Simulation summary

DFT-r2SCAN predicts that MgZnS2 (Cm) (at 600 K) has a κ_lat (a axis) of 6.1 W m⁻¹ K⁻¹, a lattice thermal conductivity along the b axis of 7.0 W m⁻¹ K⁻¹ and a c-axis phonon thermal conductivity kph of 5.5 W m⁻¹ K⁻¹.

DFT-r2SCAN gives ordered Mg0.5Hg0.5O (C2/c) an atomic volume of 13 A^3/atom.

DFT-r2SCAN predicts that As1 P1 Si1 Zn1 (Cc) has a vibrational frequency with the highest IR intensity of 477 cm⁻¹, an intensity of the strongest IR band of 272 km/mol, an infrared intensity sum of 1075 km/mol and a highest infrared-active longitudinal optical mode frequency of 495 cm⁻¹.

r2SCAN+rVV10 and r2SCAN gives Ge1 S1 (Imm2) a Froehlich coupling parameter of the electron polaron of 0.490, a polaron binding energy for electrons of 18 meV, a conduction-band polaron mass of 0.32 m₀ and an effective LO phonon energy ħω_LO of 37 meV.

DFT-r2SCAN gives CaH4C4O6 (C2221) a largest component of the Pockels tensor of 1.02 pm/V, a max. electro-optic FOM (n³r) of 4.27 pm/V and a maximum electro-optic figure of merit n³r/ε (ε along the field) of 0.81 pm/V.

DFT-r2SCAN gives La1 N2 O1 Ta1 (Fmmm) (remark: has imaginary modes) a most imaginary phonon frequency of -206 cm⁻¹ and a maximum phonon wavenumber of 920 cm⁻¹.

DFT-r2SCAN gives Gd3GaO6 (Cmc21) a maximum phonon wavenumber of 671 cm⁻¹, a highest zone-center longitudinal optical phonon frequency of 665 cm⁻¹, a ⟨ωph⟩ of 314 cm⁻¹, a Debye temperature from the mean phonon frequency of 601 K, a max. phononic bandgap width of 39 cm⁻¹ and a zero-point energy of 58.3 meV atom⁻¹.

DFT-r2SCAN predicts that CaPd5Si2 (Immm) has a resistivity ρa at T = 300 K of 32 μΩ-cm, a 300 K resistivity in the b direction of 9.2 μΩ-cm and an electrical resistivity along the c axis at 300 K of 32 μΩ-cm.

DFT-r2SCAN gives Ir2 Rh1 Sc4 (R-3m) a TCR at 300 K of 0.37 % per K, a specific electrical resistance at 77 K of 3.4 μΩ-cm, a 300 K resistivity of a 8 nm line along the most conductive of the three axes of 40 μΩ-cm, an electronic mean free path λ at T = 300 K weighted by contribution to the current of 7.6 nm, a Drude scattering time τ at 300 K of 15 fs and an electronic thermal conductivity κe at 300 K estimated using the Wiedemann-Franz law of 32 W m⁻¹ K⁻¹.

DFT-r2SCAN gives Na5InS4 (P21/m) a constant-volume specific heat (Cv, 298 K) of 0.652 J/(g K).

DFT-r2SCAN gives Ca2 O4 Ti1 (Fddd) a √⟨u_a²⟩ of O at 298 K of 0.099 Å, a u_rms(O) along b at 298 K of 0.095 Å and a square root of the c-axis mean-square displacement (MSD) of O at 298 K of 0.096 Å.

DFT-r2SCAN predicts that Ag1 Al1 P2 S6 (Fdd2) has an average frequency weighted by the Ag partial VDOS of 45 cm⁻¹, an average frequency weighted by the Al partial VDOS of 269 cm⁻¹, an average frequency weighted by the P partial VDOS of 413 cm⁻¹ and an average frequency weighted by the S partial VDOS of 249 cm⁻¹.

r2SCAN + SOC predicts that n-type conduction in Au2 Si2 Th1 (I4/mmm) (remark: The undoped crystal's own electrons and holes change the coefficient by 10 μV/K or more up to 10²¹ per cm³ at 300 K, up to 10²¹ at 600 K and up to 10²¹ at 900 K, and the second set's often at heavier doping and lower temperature too. Those values, of which some even have their sign reversed, hang on the overlap, and on giving electrons and holes the same relaxation time. r2SCAN can close a real gap) has a thermopower at 300 K for a doping level of 1e+18 cm⁻³ of 4 μV/K, a thermopower at 300 K for a doping level of 1e+19 cm⁻³ of 4 μV/K, a thermopower at 300 K for a doping level of 1e+20 cm⁻³ of 4 μV/K and a thermopower at 300 K for a doping level of 1e+21 cm⁻³ of 5 μV/K.

HSE06 + SOC gives n-type conduction in Ag1 Pt2 Se3 (P-3m1) a thermopower at 900 K for a doping level of 1e+18 cm⁻³ of -315 μV/K, a thermopower at 900 K for a doping level of 1e+19 cm⁻³ of -360 μV/K, a thermopower at 900 K for a doping level of 1e+20 cm⁻³ of -260 μV/K and a thermopower at 900 K for a doping level of 1e+21 cm⁻³ of -94 μV/K.

r2SCAN+U gives Fe(SO4)F (C2/c) (at 300 K) a median vg of heat-carrying phonons along the κ_max direction of 2.8 km/s and a median τ of heat-carrying phonons along the κ_max direction of 5.7 ps.

HSE06 + SOC gives electrons in BaLaAgTe2S (Cmcm) a thermopower at 600 K for a doping level of 1e+18 cm⁻³ of -503 μV/K, a thermopower at 600 K for a doping level of 1e+19 cm⁻³ of -308 μV/K and a thermopower at 600 K for a doping level of 1e+20 cm⁻³ of -133 μV/K.

HSE06 + SOC gives n-type conduction in Au2 Ba1 S4 Sn1 (C222_1) a thermopower at 300 K for a doping level of 1e+18 cm⁻³ of -374 μV/K, a thermopower at 300 K for a doping level of 1e+19 cm⁻³ of -187 μV/K, a thermopower at 300 K for a doping level of 1e+20 cm⁻³ of -56 μV/K and a thermopower at 300 K for a doping level of 1e+21 cm⁻³ of -22 μV/K.

DFT-r2SCAN gives rhombohedral BaBiO3 (R-3) a percent expansion of the a axis for 1% volume expansion of 0.30 and a percent c-axis strain at 1% volumetric strain of 0.41.

r2SCAN+rVV10 predicts that orthorhombic GeS2 (for T = 600 K) has a κ_lat (a axis) of 0.71 W m⁻¹ K⁻¹, a lattice thermal conductivity along the b axis of 0.63 W m⁻¹ K⁻¹ and a c-axis phonon thermal conductivity kph of 0.30 W m⁻¹ K⁻¹.

DFT-r2SCAN predicts that YAl7N8 (Cm) has a powder SHG coefficient of 3.33 pm/V, a largest nonlinear optical coefficient d with fundamental and second harmonic polarised in the same direction of 5.20 pm/V and a Miller's ratio of 0.070 pm/V.

HSE06 + SOC predicts that n-type conduction in In1 O6 Sr2 Ta1 (C2/m) has a thermopower at 900 K for a doping level of 1e+18 cm⁻³ of -623 μV/K, a thermopower at 900 K for a doping level of 1e+19 cm⁻³ of -426 μV/K, a thermopower at 900 K for a doping level of 1e+20 cm⁻³ of -243 μV/K and a thermopower at 900 K for a doping level of 1e+21 cm⁻³ of -125 μV/K.

DFT-r2SCAN predicts that 3R-CuRhO2 has a Froehlich coupling parameter of the electron polaron of 0.148, a polaron binding energy for electrons of 11 meV, a conduction-band polaron mass of 0.60 m₀, an αh of 0.295, a stabilisation energy of the hole polaron of 23 meV and a hole-polaron mass m_pol of 2.3 m₀.

HSE06 + SOC gives electrons in SrSn2As2 (R-3m) a thermopower at 300 K for a doping level of 1e+18 cm⁻³ of -156 μV/K, a thermopower at 300 K for a doping level of 1e+19 cm⁻³ of -261 μV/K, a thermopower at 300 K for a doping level of 1e+20 cm⁻³ of -144 μV/K and a thermopower at 300 K for a doping level of 1e+21 cm⁻³ of -32 μV/K.

r2SCAN+U and HSE06 gives Ba2 Cl2 Ni1 O10 Te4 (P-1) a high-frequency dielectric constant of 3.58, an ionic permittivity of 12.3, an index of refraction (n) of 1.89, a Δn of 0.242, a reflectivity below the band gap of 0.095 and an electronic dipole polarizability of 39.0 Å³ per formula unit.